First-principles data

With Boltzmann equation in the hybrid HSE06, we obtain for SnAl4O7 (space group Pmn2_1, No. 31) a relative weight of the Wigner coherence term in κ_lat at room temperature (BTE with the HSE06 hybrid functional) of 4.48 % and a mean relative phonon linewidth at room temperature (BTE, HSE06) of 1.09 %.
Calculations on InYO3 (space group R-3, No. 148) with Boltzmann equation in the hybrid HSE06 yield a relative weight of the Wigner coherence term in κ_lat at room temperature (BTE with the HSE06 hybrid functional) of 3.31 %, a ratio of largest to smallest principal lattice thermal conductivity at room temperature from the phonon Boltzmann equation at the HSE06 level of 1.07, a lowest principal lattice thermal conductivity κ_lat at room temperature with the HSE06 hybrid functional of 10.3 W m⁻¹ K⁻¹, a mean relative phonon linewidth at room temperature (BTE, HSE06) of 2.13 % and an average lattice thermal conductivity at room temperature from the Boltzmann transport equation (HSE06) of 10.82 W m⁻¹ K⁻¹.
Calculations on CaGeB2O6 (space group R-3, No. 148) with Boltzmann equation in the hybrid HSE06 yield a relative weight of the Wigner coherence term in κ_lat at room temperature (BTE with the HSE06 hybrid functional) of 2.14 %, a ratio of largest to smallest principal lattice thermal conductivity at room temperature from the phonon Boltzmann equation at the HSE06 level of 1.83, a lowest directional lattice thermal conductivity at room temperature from the Boltzmann transport equation with HSE06 of 8.22 W m⁻¹ K⁻¹, a mean relative phonon linewidth at room temperature (BTE, HSE06) of 1.10 % and a κ_l,avg (HSE06, T = 300 K) of 12.76 W m⁻¹ K⁻¹.
With Boltzmann equation in the hybrid HSE06, we obtain for chalcopyrite GaCuTe2 a relative weight of the Wigner coherence term in κ_lat at room temperature (BTE with the HSE06 hybrid functional) of 1.00 %, a ratio of largest to smallest principal lattice thermal conductivity at room temperature from the phonon Boltzmann equation at the HSE06 level of 1.05, a lowest directional lattice thermal conductivity at room temperature from the Boltzmann transport equation with HSE06 of 9.77 W m⁻¹ K⁻¹, a mean relative phonon linewidth at room temperature (BTE, HSE06) of 1.10 %, an average lattice thermal conductivity at room temperature from the Boltzmann transport equation (HSE06) of 9.94 W m⁻¹ K⁻¹ and a directionally averaged HSE06 κ_L at room temperature with 20 nm grains of 2.13 W m⁻¹ K⁻¹. As measured, it has a thermal conductivity of 0.064 W/(cm K), or 6.4 W/(m K) (chalcopyrite).
Calculations on Y2GeO5 (space group C2/c, No. 15) with Boltzmann equation in the hybrid HSE06 yield a relative weight of the Wigner coherence term in κ_lat at room temperature (BTE with the HSE06 hybrid functional) of 17.32 %, a ratio of largest to smallest principal lattice thermal conductivity at room temperature from the phonon Boltzmann equation at the HSE06 level of 1.28, a lowest principal lattice thermal conductivity κ_lat at room temperature with the HSE06 hybrid functional of 2.70 W m⁻¹ K⁻¹, a mean relative phonon linewidth at room temperature (BTE, HSE06) of 2.23 % and an average lattice thermal conductivity at room temperature from the Boltzmann transport equation (HSE06) of 3.15 W m⁻¹ K⁻¹.
With Boltzmann equation in the hybrid HSE06, we obtain for Ca2PF (space group Pmmn) a relative weight of the Wigner coherence term in κ_lat at room temperature (BTE with the HSE06 hybrid functional) of 5.04 %, a ratio of largest to smallest principal lattice thermal conductivity at room temperature from the phonon Boltzmann equation at the HSE06 level of 1.44, a lowest directional lattice thermal conductivity at room temperature from the Boltzmann transport equation with HSE06 of 4.88 W m⁻¹ K⁻¹, a mean relative phonon linewidth at room temperature (BTE, HSE06) of 1.79 %, an average lattice thermal conductivity at room temperature from the Boltzmann transport equation (HSE06) of 5.84 W m⁻¹ K⁻¹ and a directionally averaged HSE06 κ_L at room temperature with 20 nm grains of 3.22 W m⁻¹ K⁻¹.
Calculations on NaCl-type YbTe with Boltzmann equation in the hybrid HSE06 yield a relative weight of the Wigner coherence term in κ_lat at room temperature (BTE with the HSE06 hybrid functional) of 0.55 %, a ratio of largest to smallest principal lattice thermal conductivity at room temperature from the phonon Boltzmann equation at the HSE06 level of 1.00, a lowest principal lattice thermal conductivity κ_lat at room temperature with the HSE06 hybrid functional of 7.00 W m⁻¹ K⁻¹, a mean relative phonon linewidth at room temperature (BTE, HSE06) of 1.00 % and an average lattice thermal conductivity at room temperature from the Boltzmann transport equation (HSE06) of 6.97 W m⁻¹ K⁻¹. In the lab, it shows a thermal conductivity of 2.01 W/(m K) (300 K, lattice part, approximate).
Calculations on Mg2GaSbN4 (space group Pmn21) with Boltzmann equation in the hybrid HSE06 yield a relative weight of the Wigner coherence term in κ_lat at room temperature (BTE with the HSE06 hybrid functional) of 0.32 %, a ratio of largest to smallest principal lattice thermal conductivity at room temperature from the phonon Boltzmann equation at the HSE06 level of 1.55, a lowest directional lattice thermal conductivity at room temperature from the Boltzmann transport equation with HSE06 of 49.92 W m⁻¹ K⁻¹, a mode-averaged phonon linewidth normalized by frequency at room temperature with the HSE06 hybrid functional of 0.4 % and a κ_l,avg (HSE06, T = 300 K) of 63.73 W m⁻¹ K⁻¹.
With Boltzmann equation in the hybrid HSE06, we obtain for Zr3Ho4O12 (space group P-1, No. 2) a relative weight of the Wigner coherence term in κ_lat at room temperature (BTE with the HSE06 hybrid functional) of 8.48 %, a lattice thermal conductivity anisotropy κ_max/κ_min at room temperature (HSE06) of 1.37, a lowest principal lattice thermal conductivity κ_lat at room temperature with the HSE06 hybrid functional of 4.85 W m⁻¹ K⁻¹, a mode-averaged phonon linewidth normalized by frequency at room temperature with the HSE06 hybrid functional of 2.2 % and an average lattice thermal conductivity at room temperature from the Boltzmann transport equation (HSE06) of 5.76 W m⁻¹ K⁻¹.
With Boltzmann equation in the hybrid HSE06, we obtain for chalcopyrite CuBSe2 (space group I-42d) a relative weight of the Wigner coherence term in κ_lat at room temperature (BTE with the HSE06 hybrid functional) of 2.80 %, a ratio of largest to smallest principal lattice thermal conductivity at room temperature from the phonon Boltzmann equation at the HSE06 level of 1.14, a lowest directional lattice thermal conductivity at room temperature from the Boltzmann transport equation with HSE06 of 6.22 W m⁻¹ K⁻¹, a mode-averaged phonon linewidth normalized by frequency at room temperature with the HSE06 hybrid functional of 1.5 % and an average lattice thermal conductivity at room temperature from the Boltzmann transport equation (HSE06) of 6.50 W m⁻¹ K⁻¹.
Calculations on SnCdNa2S4 (space group I-4, No. 82) with Boltzmann equation in the hybrid HSE06 yield a relative weight of the Wigner coherence term in κ_lat at room temperature (BTE with the HSE06 hybrid functional) of 5.53 %, a ratio of largest to smallest principal lattice thermal conductivity at room temperature from the phonon Boltzmann equation at the HSE06 level of 1.07, a lowest directional lattice thermal conductivity at room temperature from the Boltzmann transport equation with HSE06 of 2.36 W m⁻¹ K⁻¹, a mean relative phonon linewidth at room temperature (BTE, HSE06) of 3.09 % and a κ_l,avg (HSE06, T = 300 K) of 2.4 W m⁻¹ K⁻¹.
With Boltzmann equation in the hybrid HSE06, we obtain for stannite InZn2CuS4 a relative weight of the Wigner coherence term in κ_lat at room temperature (BTE with the HSE06 hybrid functional) of 1.06 %, a ratio of largest to smallest principal lattice thermal conductivity at room temperature from the phonon Boltzmann equation at the HSE06 level of 1.02, a lowest directional lattice thermal conductivity at room temperature from the Boltzmann transport equation with HSE06 of 13.38 W m⁻¹ K⁻¹, a mean relative phonon linewidth at room temperature (BTE, HSE06) of 1.94 % and a κ_l,avg (HSE06, T = 300 K) of 13.5 W m⁻¹ K⁻¹.
With Boltzmann equation in the hybrid HSE06, we obtain for ErYAl2O6 (space group Pmc21) a relative weight of the Wigner coherence term in κ_lat at room temperature (BTE with the HSE06 hybrid functional) of 6.69 %, a ratio of largest to smallest principal lattice thermal conductivity at room temperature from the phonon Boltzmann equation at the HSE06 level of 1.15, a lowest directional lattice thermal conductivity at room temperature from the Boltzmann transport equation with HSE06 of 8.14 W m⁻¹ K⁻¹, a mean relative phonon linewidth at room temperature (BTE, HSE06) of 1.58 % and a κ_l,avg (HSE06, T = 300 K) of 8.9 W m⁻¹ K⁻¹.
With Boltzmann equation in the hybrid HSE06, we obtain for CdGeAsP (space group I2_12_12_1, No. 24) a relative weight of the Wigner coherence term in κ_lat at room temperature (BTE with the HSE06 hybrid functional) of 0.63 %, a ratio of largest to smallest principal lattice thermal conductivity at room temperature from the phonon Boltzmann equation at the HSE06 level of 1.11, a lowest directional lattice thermal conductivity at room temperature from the Boltzmann transport equation with HSE06 of 8.78 W m⁻¹ K⁻¹, a mean relative phonon linewidth at room temperature (BTE, HSE06) of 0.96 % and a κ_l,avg (HSE06, T = 300 K) of 9.3 W m⁻¹ K⁻¹.
With Boltzmann equation in the hybrid HSE06, we obtain for PtGeTe (space group P2_13, No. 198) a relative weight of the Wigner coherence term in κ_lat at room temperature (BTE with the HSE06 hybrid functional) of 0.40 %, a ratio of largest to smallest principal lattice thermal conductivity at room temperature from the phonon Boltzmann equation at the HSE06 level of 1.00, a lowest directional lattice thermal conductivity at room temperature from the Boltzmann transport equation with HSE06 of 17.99 W m⁻¹ K⁻¹, a mean relative phonon linewidth at room temperature (BTE, HSE06) of 0.27 % and a κ_l,avg (HSE06, T = 300 K) of 17.99 W m⁻¹ K⁻¹.
With Boltzmann equation in the hybrid HSE06, we obtain for Al2TeSe4 (space group I4/m) a relative weight of the Wigner coherence term in κ_lat at room temperature (BTE with the HSE06 hybrid functional) of 2.96 %, a ratio of largest to smallest principal lattice thermal conductivity at room temperature from the phonon Boltzmann equation at the HSE06 level of 1.72, a lowest directional lattice thermal conductivity at room temperature from the Boltzmann transport equation with HSE06 of 3.00 W m⁻¹ K⁻¹, a mean relative phonon linewidth at room temperature (BTE, HSE06) of 1.89 %, an average lattice thermal conductivity at room temperature from the Boltzmann transport equation (HSE06) of 3.71 W m⁻¹ K⁻¹ and a directionally averaged HSE06 κ_L at room temperature with 20 nm grains of 1.51 W m⁻¹ K⁻¹.
With Boltzmann equation in the hybrid HSE06, we obtain for AlSr3As3 (space group Cmce, No. 64) a relative weight of the Wigner coherence term in κ_lat at room temperature (BTE with the HSE06 hybrid functional) of 13.00 %, a ratio of largest to smallest principal lattice thermal conductivity at room temperature from the phonon Boltzmann equation at the HSE06 level of 1.26, a lowest directional lattice thermal conductivity at room temperature from the Boltzmann transport equation with HSE06 of 1.49 W m⁻¹ K⁻¹, a mean relative phonon linewidth at room temperature (BTE, HSE06) of 1.60 % and a κ_l,avg (HSE06, T = 300 K) of 1.62 W m⁻¹ K⁻¹.
Calculations on calcite-type AlBO3 (space group R-3c, No. 167) with Boltzmann equation in the hybrid HSE06 yield a relative weight of the Wigner coherence term in κ_lat at room temperature (BTE with the HSE06 hybrid functional) of 1.09 %, a ratio of largest to smallest principal lattice thermal conductivity at room temperature from the phonon Boltzmann equation at the HSE06 level of 1.06, a lowest directional lattice thermal conductivity at room temperature from the Boltzmann transport equation with HSE06 of 40.64 W m⁻¹ K⁻¹, a mean relative phonon linewidth at room temperature (BTE, HSE06) of 0.56 % and a κ_l,avg (HSE06, T = 300 K) of 42.2 W m⁻¹ K⁻¹.
With Boltzmann equation in the hybrid HSE06, we obtain for M'-type TaDyO4 a relative weight of the Wigner coherence term in κ_lat at room temperature (BTE with the HSE06 hybrid functional) of 5.30 %, a lattice thermal conductivity anisotropy κ_max/κ_min at room temperature (HSE06) of 1.9, a lowest principal lattice thermal conductivity κ_lat at room temperature with the HSE06 hybrid functional of 4.04 W m⁻¹ K⁻¹, a mode-averaged phonon linewidth normalized by frequency at room temperature with the HSE06 hybrid functional of 2.0 % and an average lattice thermal conductivity at room temperature from the Boltzmann transport equation (HSE06) of 6.05 W m⁻¹ K⁻¹.
Calculations on Ga2Ca3P4 (space group C2/c, No. 15) with Boltzmann equation in the hybrid HSE06 yield a relative weight of the Wigner coherence term in κ_lat at room temperature (BTE with the HSE06 hybrid functional) of 14.81 %, a ratio of largest to smallest principal lattice thermal conductivity at room temperature from the phonon Boltzmann equation at the HSE06 level of 1.31, a lowest directional lattice thermal conductivity at room temperature from the Boltzmann transport equation with HSE06 of 1.63 W m⁻¹ K⁻¹, a mean relative phonon linewidth at room temperature (BTE, HSE06) of 2.92 % and a κ_l,avg (HSE06, T = 300 K) of 1.97 W m⁻¹ K⁻¹.
With Boltzmann equation in the hybrid HSE06, we obtain for calcium ferrite-type CaAl2O4 (space group Pnma) a relative weight of the Wigner coherence term in κ_lat at room temperature (BTE with the HSE06 hybrid functional) of 6.00 %, a ratio of largest to smallest principal lattice thermal conductivity at room temperature from the phonon Boltzmann equation at the HSE06 level of 2.32, a lowest directional lattice thermal conductivity at room temperature from the Boltzmann transport equation with HSE06 of 9.24 W m⁻¹ K⁻¹, a mean relative phonon linewidth at room temperature (BTE, HSE06) of 1.10 %, an average lattice thermal conductivity at room temperature from the Boltzmann transport equation (HSE06) of 13.58 W m⁻¹ K⁻¹ and a directionally averaged HSE06 κ_L at room temperature with 20 nm grains of 6.87 W m⁻¹ K⁻¹.
With Boltzmann equation in the hybrid HSE06, we obtain for InMg2N (space group P6_3/mmc, No. 194) a relative weight of the Wigner coherence term in κ_lat at room temperature (BTE with the HSE06 hybrid functional) of 1.02 % and a mean relative phonon linewidth at room temperature (BTE, HSE06) of 3.64 %.
With Boltzmann equation in the hybrid HSE06, we obtain for SnCdAg2Se2S2 (space group C2, No. 5) a relative weight of the Wigner coherence term in κ_lat at room temperature (BTE with the HSE06 hybrid functional) of 8.62 %, a ratio of largest to smallest principal lattice thermal conductivity at room temperature from the phonon Boltzmann equation at the HSE06 level of 1.14, a lowest directional lattice thermal conductivity at room temperature from the Boltzmann transport equation with HSE06 of 1.04 W m⁻¹ K⁻¹, a mode-averaged phonon linewidth normalized by frequency at room temperature with the HSE06 hybrid functional of 4.8 % and a κ_l,avg (HSE06, T = 300 K) of 1.12 W m⁻¹ K⁻¹.
Calculations on TiCrSbO6 (space group P4_2nm, No. 102) with Boltzmann equation in the hybrid HSE06 yield a relative weight of the Wigner coherence term in κ_lat at room temperature (BTE with the HSE06 hybrid functional) of 2.34 % and a mode-averaged phonon linewidth normalized by frequency at room temperature with the HSE06 hybrid functional of 1.1 %.